First-principles data

formula  symmetry  system  method  remark  substitution energy [eV]
tetragonal MgCu2SnTe4  I-42m, #121  In_Sn defect, 1 in 4  PBEsol  -  -0.26
MgTi3Co4  R-3m  Pd substituting for Co (next to 6 Co, 1 Mg and 7 Ti), 1 in 16  r2SCAN  -  -0.33
orthorhombic Ta3B4  Immm, #71  Pb_Ta defect (7-fold site), 1 in 15  r²SCAN+SOC  doubtful: it includes the strain energy of another functional's geometry  7.55
orthorhombic MgZr2In5  Pbam, #55  Cd_In defect (site 2 of 3), 1 in 20  PBEsol  -  -0.16
InGa3Sb4  Pm  Sn substituting for Ga (site 2 of 3), 1 in 12  LDA  doubtful: it includes the strain energy of another functional's geometry  0.70
α-CuInSe2  -  Sb_Se defect, 1 in 16  MACE-MPA-0 (machine-learned potential)  -  1.12
CdZn7S8  Pm  In substituting for Zn (site 4 of 7), 1 in 14  vdW-DF3-opt1  doubtful: it includes the strain energy of another functional's geometry  1.76
CsCl-type CoSi  Pm-3m, #221  Cu_Si defect, 1 in 16  LDA  doubtful: it includes the strain energy of another functional's geometry  -0.07
L12 PdCu3  -  Mo_Pd defect, 1 in 8  HSE06  -  3.36
SrZnO2  P3121  N substituting for O, 1 in 18  r²SCAN+D3(BJ)-ATM  -  4.92
rhombohedral TaMoS4  R3m, #160  Sb_Ta defect, 1 in 4  PET-OMat-S (machine-learned potential)  doubtful: it includes the strain energy of another functional's geometry  4.97
tetragonal CrFeRh4Ga2  P4/mmm, #123  Pd_Rh defect, 1 in 16  r2SCAN  -  0.50
monoclinic Sr2Rh2Ga3  C2/m, #12  Co_Rh defect, 1 in 8  HSE06  doubtful: it includes the strain energy of another functional's geometry  2.27
trigonal Nb10Ga6C  P-31m, #162  Si_Ga defect, 1 in 12  SG4  doubtful: it includes the strain energy of another functional's geometry  -1.12
stibnite Sb2S3  Pnma, #62  Se_Sb defect (5-fold site), 1 in 16  HSE06  doubtful: it includes the strain energy of another functional's geometry  2.37
MgTiAuAg  F-43m  Cu substituting for Ag, 1 in 8  BEEF-vdW  doubtful: it includes the strain energy of another functional's geometry  -0.11